{"compound": "short-circuited Rh(111)/Hf0.5Zr0.5O2(111)/Rh(111) capacitor with the film in the ferroelectric Pca2_1 phase", "system": "6 cation planes thick, ordered alloy, fcc Rh strained to fit the film, abrupt single-domain model, polarization counted from cubic fluorite, with 1/2 F added for each outermost cation at its top interface, polarized toward the top interface, planes counted from the interface that the polarization points away from", "method": "r2SCAN+rVV10", "remark": "not checked against measurements; the film became distorted at an interface", "LDOS at E_F (cation plane 1) [per eV per cation]": 0.047, "LDOS at E_F (cation plane 2) [per eV per cation]": 0.0028, "LDOS at E_F (cation plane 3) [per eV per cation]": 0.00013, "LDOS at E_F (cation plane 4) [per eV per cation]": 0.00012, "LDOS at E_F (cation plane 5) [per eV per cation]": 0.0020, "LDOS at E_F (cation plane 6) [per eV per cation]": 0.040}
{"compound": "amorphous 2:1:2 indium-gallium-zinc oxide", "system": "Zn atom (bonded to 4 O at 1.90 to 2.17 Å), sample 7, generated by quenching, no defect introduced", "method": "r2SCAN with semicore states", "remark": "such values missed their lab check; a learned potential made the glass", "⁶⁷Zn quadrupolar coupling constant C_Q [MHz]": 20.7}